Calculated properties

compound  space group  system  functional  remark  highest phonon wavenumber at q = 0 (without LO–TO splitting) [1/cm]
tetragonal CsKHCl  P4mm  uniaxially strained by -1.2% along [001]  GGA-PBEsol  without LO-TO splitting  522